At the DD-PBE0 on HSE06 geometries level, the H–Ti complex (H$_{i}$–Ti$_{Mg}$) in MgO (magnesium monoxide) (space group Fm$\bar{3}$m) (charge 0, spin 1/2, about Cs symmetry, nucleus: Mg with 1 H at 1.84 Å and 6 O at 2.09 to 2.26 Å, 2.87 Å from the atom with the most spin, mean of 2 alike) shows a ²⁵Mg NQCC of -2.94 MHz and a spin-up minus spin-down electron count in the atom's Voronoi cell of 0.003 electrons.